When an O atom (bonded to 2 In and 1 Zn; 3.75 Å from the defect) at an O vacancy holding two H (charge +2; as one H on metal and a hydroxyl; the missing O was bonded to 2 In, 1 Ga and 1 Zn; nearest metals Zn at 1.9 Å, In at 2.2 Å, Ga at 2.4 Å, In at 2.6 Å and Zn at 3.2 Å) in amorphous indium gallium zinc oxide with an atomic ratio of In:Ga:Zn = 2:1:2 is calculated with LAK on r²SCAN geometries (remark: such values missed their lab check; a learned potential made the glass), the quadrupole coupling C_Q of ¹⁷O is 4.65 MHz.
We ran LAK on r²SCAN geometries on an O atom (bonded to 2 In and 1 Zn at 1.91 to 2.09 Å) in amorphous In-Ga-Zn oxide (In:Ga:Zn = 2:1:1) (defect-free, quenched sample 7) (remark: such values missed their lab check; a learned potential made the glass) and found that its quadrupole coupling C_Q of ¹⁷O is 4.02 MHz.
We ran DFT (r2SCAN) on an O atom (bonded to 2 Ga and 2 Zn; 3.93 Å from the defect) at interstitial H (charge -1; as a hydroxyl; nearest metals Zn at 2.5 Å, Ga at 2.6 Å, Zn at 2.6 Å, Zn at 2.6 Å and Zn at 2.6 Å) in amorphous GaZnO_x (Ga/Zn = 1/1) (remark: such values missed their lab check; a learned potential made the glass; it may ionize in a larger cell; metals trap two of the electrons, and in HSE06 such forms are almost never as stable as charge +1; includes a lasting rearrangement of the glass) and found that its quadrupole coupling C_Q of ¹⁷O is 3.18 MHz and its field-gradient asymmetry η is 0.73.
We ran DFT (r2SCAN) on an O atom (bonded to 1 Ga and 3 Zn; 3.05 Å from the defect) at an O vacancy holding two H (charge +2; as one H on metal and a hydroxyl; the missing O was bonded to 1 In, 1 Ga and 1 Zn; nearest metals Zn at 1.9 Å, In at 2.1 Å, Ga at 2.7 Å, Zn at 3.4 Å and Zn at 3.4 Å) in low-density a-InGaZnO4 (ρ = 5.53 g/cm³) (remark: such values missed their lab check; a learned potential made the glass) and found that its quadrupole coupling C_Q of ¹⁷O is -2.58 MHz and its field-gradient asymmetry η is 0.43.